Calculations on La2MgSb4 [P-4m2] (no spin) with vdW-DF-cx yield a density of 6.26 g/cm³ and a states at Fermi level of 0.302 per eV per atom.
With DFT-HSE06, we obtain for Cs3AuO [P6_3/mmc] a theoretical least direct gap of 2.44 eV.
Calculations on V8Ru [I4/mmm] with isotropic Eliashberg theory in r2SCAN yield a superconducting temperature by isotropic Eliashberg theory of 11.3 K.
Calculations on YTaRu2 [P4/mmm] with DFT-r2SCAN yield an energy of formation of -0.46 eV/atom.
Calculations on CaGa2O4 [Pna2_1] with r2SCANh yield an electronic permittivity of 3.16, a lowest optical vibration at Γ of 58 cm⁻¹ and a highest vibration at Γ, with the longitudinal shift of 808 cm⁻¹.
Calculations on BaSrBiSbO6 (11-20) [R3] with DFT-r2SCAN yield a surface energy of 0.71 J/m2.
With r2SCAN+DMFT at 600 K with a fixed double counting, paramagnetic, with an assumed rate for phonons, we obtain for CrMn4Co10Ga5 [R-3m] a resistivity at 600 K by DMFT of 188 μΩ cm and a paramagnet's Seebeck coefficient at 600 K by DMFT of -7 μV/K.
With DFT-r2SCAN, we obtain for Fe5B2 (110) [C2/c] a work function of 4.06 eV.
With r2SCAN+D4, we obtain for CuSbS3 [R-3] a theoretical least direct gap of 0.35 eV.
Calculations on DyCo2Ge2 [I4/mmm] with DFT-PBEsol yield a density of 9.31 g/cm³, an energy above competing phases of -77 meV/atom and a states at Fermi level of 0.59 per eV per atom.
Calculations on Li3UO4 [I4/mmm] with r2SCAN+U yield an energy of formation of -2.82 eV/atom.
With AMSET without the carriers' screening of phonons (r2SCAN's bands fitted to HSE06's, with spin-orbit coupling), we obtain for La3SbN2 [P2_1/m] (temperature: 600, bands: hse06, carriers: electrons, doping: 19) a mobility of electrons at 600 K by AMSET of 9 cm²/(V s), a mobility of electrons at 600 K by AMSET along the second-best axis of 11 cm²/(V s), a share of polar phonons in the pure crystal's scattering of electrons at 600 K of 95 %, a rate at which polar phonons scatter electrons in the pure crystal at 600 K of 244.1 per ps, a mobility with 10¹⁹ electrons per cm³ at 600 K by AMSET of 9 cm²/(V s) and a conductivity with 10¹⁹ electrons per cm³ at 600 K by AMSET of 14 S/cm.
With an optimally tuned hybrid (PBE-based), we obtain for chalcopyrite CdSiAs2 [I-42d] a tuned share of exact exchange at short range of 25.2 % and a spread of the Wannier function that it's tuned on of 3.61 Å².
Calculations on CsGdCoO3 [Cmcm] with r2SCAN+U yield a bulk modulus of 53 GPa.
With the Wannier-Mott model (on r2SCAN's masses and permittivity), we obtain for In2AlN3 [Cmc21] (remark: by the Wannier-Mott model) a theoretical binding energy of the exciton that the optical gap counts of 0.04 eV.
Calculations on NaGd2Se3 [Immm] with DFT-HSE06 (remark: without scattering by electrons or spins, k-mesh untested; metallic, and in good metals electrons carry most of the heat; the lattice part leaves out scattering by electrons, so may be too high) yield a lattice thermal conductivity along a at 300 K by the Boltzmann equation in HSE06 of 6.45 W/(m K), a lattice thermal conductivity along b at 300 K by the Boltzmann equation in HSE06 of 8.52 W/(m K), a lattice thermal conductivity along c at 300 K by the Boltzmann equation in HSE06 of 4.65 W/(m K), a mean lattice thermal conductivity with one isotope of each element at 300 K by the Boltzmann equation in HSE06 of 6.63 W/(m K) and a lattice thermal conductivity in its best direction at 300 K by the Boltzmann equation in HSE06 of 8.52 W/(m K).
Calculations on Sm6NpO12 [R-3] with DFT-r2SCAN yield a shear modulus of 61 GPa and a Young's modulus of 160 GPa.
With DFT-r2SCAN, we obtain for Cr3Si-type Ti3Pt a ratio of the second-greatest to the greatest of the three principal plasma energies of 0.95, a share of sunlight that a flat surface absorbs of 37 %, a transmittance of daylight through a film 10 nm thick of 21 %, a plasmonic quality −ε1/ε2 at 633 nm of 0.41, a reflectance at 633 nm of 67 % and a contrast of the reflectance between polarisations at 633 nm of 0 points.
Calculations on Ag2Ga2Se3S [C2] with r2SCANh, of the electrons alone, at long wavelengths yield a birefringence of 0.063 and a refractive index of 2.583.
Calculations on rocksalt CdS (temperature: 600, bands: hse06, carriers: holes, doping: 21) with AMSET without the carriers' screening of phonons (r2SCAN's bands fitted to HSE06's, with spin-orbit coupling) yield a mobility of holes at 600 K by AMSET of 13 cm²/(V s), a mobility of holes at 600 K by AMSET along the second-best axis of 13 cm²/(V s), a share of polar phonons in the pure crystal's scattering of holes at 600 K of 91 %, a rate at which polar phonons scatter holes in the pure crystal at 600 K of 252.6 per ps, a mobility with 10²¹ holes per cm³ at 600 K by AMSET of 11 cm²/(V s) and a conductivity with 10²¹ holes per cm³ at 600 K by AMSET of 1772 S/cm.
With DFT-r2SCAN, we obtain for ZnInGaO4 [R3m] an energy of formation of -1.88 eV/atom.
With DFT-r2SCAN, we obtain for Mg2Au [P4/mmm] a plasma energy in r2SCAN of 7.25 eV, a resistivity at 300 K of a square wire 8 nm wide in r2SCAN of 18.4 μΩ cm, a phonon-limited resistivity at 77 K by Ziman's formula in r2SCAN of 1.64 μΩ cm, a Drude lifetime of the electrons at 300 K in r2SCAN of 11.9 fs, a rise of the phonon-limited resistivity with temperature at 300 K in r2SCAN of 0.349 % per K and a ratio of the highest to the lowest resistivity by direction of 1.30.
With DFT-r2SCAN, we obtain for Sr2Sc2Sn2O [I4/mmm] a free path beyond which half of the heat is carried at 300 K by the Boltzmann equation in r2SCAN of 23.4 nm, a share of the heat-carrying phonons' scattering that is by four-phonon collisions at 300 K by the Boltzmann equation in r2SCAN of 13.1 % and a rise in the lattice thermal conductivity in r2SCAN at 300 K with one isotope of each element of 1.69 %.
Calculations on pyrochlore Bi2Ru2O7 with DFT-r2SCAN yield a share of sunlight that a flat surface absorbs of 67 %, a transmittance of daylight through a film 10 nm thick of 68 %, a plasmonic quality −ε1/ε2 at 633 nm of 0.00, a reflectance at 633 nm of 15 %, a mean ε2 of the transitions between bands from 800 to 2500 nm of 16.9 and a mean absorption of a small sphere in water from 700 to 1350 nm of 14.11 μm² per μm³.